Zn2Cu2Ca (#139) by r2SCAN → lattice parameter a 4.057 Å, lattice constant c 10.48 Å
Co2PtPdGe2 (#99) by r2SCAN → lattice parameter a 3.621 Å, lattice constant c 6.229 Å
GaInPSb (#25) by r2SCAN → lattice parameter a 4.226 Å, b-axis length 4.251 Å, lattice constant c 12.07 Å, ρ 5.165 g/cm³, average distance from each atom to its closest neighbor 2.568 Å, shortest interatomic contact 2.447 Å
6R-TaS2 (R3m), Ni substituting for Ta (site 2 of 2), 1 in 8 by r2SCAN+D3(BJ) → lattice parameter a 3.320 Å, lattice constant c 35.95 Å, doped-site bond distance d_avg, averaged over the 6 nearest neighbours 2.437 Å, change in average atomic volume -0.779 %
Cd2HgSeTe2 (Cmc21), Ga substituting for Cd, 8.33% Ga by r2SCAN → lattice parameter a 13.64 Å, b-axis length 7.885 Å, lattice constant c 7.398 Å, doped-site bond distance d_avg, averaged over the 4 nearest neighbours 2.664 Å, change in average atomic volume -0.104 %
CaRh2 (Fd-3m), Cd substituting for Ca, 1 in 8 by r2SCAN → lattice parameter a 7.489 Å, doped-site bond distance d_avg, averaged over the 16 nearest neighbours 3.080 Å, change in average atomic volume -0.898 %
SnNiPd (#189) by r2SCAN → lattice parameter a 7.081 Å, lattice constant c 3.242 Å, ρ 10.04 g/cm³, average distance from each atom to its closest neighbor 2.597 Å, shortest interatomic contact 2.551 Å
RuNb2B2 (#128), C_B center, site fraction 1/16 by r2SCAN → lattice parameter a 5.892 Å, lattice constant c 6.803 Å, mean shortest interatomic distance from the doping site 1.755 Å, change in average atomic volume -0.371 %
Cu7SrO12 (#204), N_O center, site fraction 1/24 by r2SCAN → lattice parameter a 7.259 Å, doped-site bond distance d_avg, averaged over the 3 nearest neighbours 1.918 Å, change in average atomic volume 0.230 %
Pt2IrS6 (#12) by r2SCAN+D3(BJ) → lattice parameter a 10.79 Å, b-axis length 3.524 Å, lattice constant c 9.794 Å, ρ 7.495 g/cm³, average distance from each atom to its closest neighbor 2.370 Å, lattice parameter β (conventional cell) 112.8 °
Cu2AgMg (#119) by r2SCAN → lattice parameter a 3.860 Å, lattice constant c 7.768 Å, ρ 7.438 g/cm³, average distance from each atom to its closest neighbor 2.730 Å, shortest interatomic contact 2.730 Å
B2 WMo (#221) by r2SCAN → lattice parameter a 3.159 Å
MgLiCsS2 (#12), P_S center (5-fold site), site fraction 1/12 by r2SCAN → lattice parameter a 13.51 Å, b-axis length 4.119 Å, lattice constant c 10.49 Å, doped-site bond distance d_avg, averaged over the 5 nearest neighbours 2.560 Å, change in average atomic volume 0.936 %
NiFeMn2 (#123), Ru_Fe center, site fraction 1/8 by r2SCAN → lattice parameter a 2.888 Å, lattice constant c 5.853 Å, doped-site bond distance d_avg, averaged over the 8 nearest neighbours 2.538 Å, change in average atomic volume 1.346 %
Cu3Ta4 (#191) by r2SCAN → lattice parameter a 4.929 Å, lattice constant c 5.053 Å
Ir3S8 (R-3), As substituting for S (3-fold site), 1 in 24 by r2SCAN → lattice parameter a 7.976 Å, lattice constant c 9.990 Å, doped-site bond distance d_avg, averaged over the 3 nearest neighbours 2.407 Å, change in average atomic volume 0.030 %